Computed values

* bixbyite In2O3, Si_In-Al_In pair, charge +1, on the In site with 6 O at 2.18 Å and the In site with 6 O at 2.13 to 2.23 Å: r2SCAN (remark: such values missed their lab check, which had only other elements) In 3d XPS binding energy shift from the pristine host (initial-state approximation, one atom 2.7 Å away from the defect center) 0.31 eV, In 3d XPS binding energy shift from the pristine host (initial-state approximation, one atom 3.4 Å away from the defect center) 0.48 eV, In 3d XPS binding energy shift from the pristine host (initial-state approximation, one atom 4.1 Å away from the defect center) 0.48 eV, initial-state In 3d core-level binding-energy shift relative to the perfect crystal, averaged over 2 atoms 4.4 Å from the defect center 0.28 eV, In 3d XPS binding energy shift from the pristine host (initial-state approximation, one atom 4.9 Å away from the defect center) 0.63 eV, In 3d XPS binding energy shift from the pristine host (initial-state approximation, one atom 5.1 Å away from the defect center) 0.23 eV